r2SCAN with spin–orbit coupling gives electron carriers in AlGaCaSe4 (space group P4/nbm) a highest power factor over relaxation time (300 K) of 13 ×10¹⁰ W/(m K² s), a highest power factor over relaxation time (600 K) of 37 ×10¹⁰ W/(m K² s) and a highest power factor over relaxation time (900 K) of 56 ×10¹⁰ W/(m K² s).
r2SCAN with spin–orbit coupling predicts that electron carriers in huntite-type yttrium aluminium borate has a Seebeck coefficient at 300 K (doping 1e+18 per cm³) of -724 μV/K, a Seebeck coefficient at 300 K (doping 1e+19 per cm³) of -526 μV/K, a Seebeck coefficient at 300 K (doping 1e+20 per cm³) of -328 μV/K and a Seebeck coefficient at 300 K (doping 1e+21 per cm³) of -136 μV/K.